ScB3N4 (Pm) | AM05 (remark: doubtful) | mean electronic relative permittivity: 7.215 | long-wavelength refractive index (mean over directions): 2.686
GeO (P2_13, no. 198) | PBEsol | mean electronic relative permittivity: 7.033 | long-wavelength refractive index (mean over directions): 2.652 | birefringence (extraordinary less ordinary index): 0.000; vs experiment: GeO (amorphous): refractive index 1.78
α-B, ε_[11-20] = +2.25%, uniaxial | LDA | mean electronic relative permittivity: 9.228 | long-wavelength refractive index (mean over directions): 3.038; vs experiment: unstrained B (beta-rhombohedral, R-3m): electronic permittivity 8.4 (polycrystal, short-wavelength side of the 21 um absorption band); unstrained B (phase not stated): refractive index 3.08
Cd2Zn3S2Se3 (R3m, no. 160) | PBEsol (remark: doubtful) | mean electronic relative permittivity: 7.213 | long-wavelength refractive index (mean over directions): 2.686
R-Nb2O5 | SG4 | mean electronic relative permittivity: 5.109 | long-wavelength refractive index (mean over directions): 2.260; vs experiment: Nb2O5 (B, C2/c): refractive index 2.64 (at 632.8 nm)
barium sulfide (BaS3) (Aea2, no. 41), ε_[010] = +1.2%, uniaxial | PBEsol (remark: doubtful) | mean electronic relative permittivity: 5.399 | long-wavelength refractive index (mean over directions): 2.324
barium strontium tungsten oxide (Ba2SrW2O9) (R-3m, no. 166), applied [1-100]–[0001] shear of +3.38% | SOGGA11 | mean electronic relative permittivity: 4.574 | long-wavelength refractive index (mean over directions): 2.139
ordered Zn0.5Cd0.5P2 (Pc, no. 7) | r²SCAN+D3(BJ)-ATM | mean electronic relative permittivity: 8.967 | long-wavelength refractive index (mean over directions): 2.994
Sc4La3BiO12 (P1), -2% biaxial strain in the (001) plane | r²SCAN+D3(BJ)-ATM | mean electronic relative permittivity: 4.919 | long-wavelength refractive index (mean over directions): 2.218
Ba4SrAu2O8 (I4/mmm) | PBEsol (remark: doubtful) | mean electronic relative permittivity: 4.883 | long-wavelength refractive index (mean over directions): 2.210
Be3HgS3Se (P3m1, no. 156) | BLYP+U (remark: doubtful) | mean electronic relative permittivity: 6.441 | long-wavelength refractive index (mean over directions): 2.538
CaSnSe2 (R-3m) | PBEsol (remark: doubtful) | mean electronic relative permittivity: 10.03 | long-wavelength refractive index (mean over directions): 3.166
Ba2AsCl (R-3m, no. 166), lattice fixed to that of Ba2PCl | PBEsol (remark: doubtful) | mean electronic relative permittivity: 6.673 | long-wavelength refractive index (mean over directions): 2.583
monoclinic Ga2S3 (Cc) | r2SCAN | mean electronic relative permittivity: 5.460 | long-wavelength refractive index (mean over directions): 2.337; vs experiment: Ga2S3 (γ, F-43m): electronic permittivity 5.8 (298 K, infrared reflectivity)
LuScSe2O6F2 (Pm, no. 6) | PBEsol | mean electronic relative permittivity: 3.332 | long-wavelength refractive index (mean over directions): 1.825
barium calcium magnesium telluride (BaCaMgTe3) (Cmcm, no. 63), -3% equibiaxial strain in (100) | PBEsol (remark: doubtful) | mean electronic relative permittivity: 7.245 | long-wavelength refractive index (mean over directions): 2.692